First-principles data

With r²SCAN+rVV10, we obtain for the initially bare (100) surface of NbN after replacing 5.2 N per nm² with 3 F each (surface area of 0.78 nm² per cell) (remark: a rebuilt layer, which a real surface needn't reach; the slab may be too thin) a mean Bader charge before the modification (surface Nb bonded to 2 F of the added atoms) of 1.81 e, a mean Bader charge after the modification (surface Nb bonded to 2 F of the added atoms) of 1.81 e, a mean length of the intact back bonds to N before the modification (surface Nb bonded to 2 F of the added atoms) of 2.192 Å and a mean length of the intact back bonds to N after the modification (surface Nb bonded to 2 F of the added atoms) of 2.145 Å.
With r2SCAN, we obtain for a Cd(C) center in cubic diamond (C) (N↑ − N↓ equivalent to 1 μB at q = -1 and 0 μB at q = -2) (remark: such values missed their lab check) a relaxation energy (charge -1, from the geometry of charge -2) of 0.07 eV, a Huang Rhys factor (charge -1, from the geometry of charge -2) of 1.3, an effective phonon energy (charge -1, along the -1/-2 configuration coordinate) of 51 meV, a relaxation energy (charge -2, from the geometry of charge -1) of 0.10 eV, a Huang Rhys factor (charge -2, from the geometry of charge -1) of 1.9 and an effective phonon energy (charge -2, along the -1/-2 configuration coordinate) of 52 meV.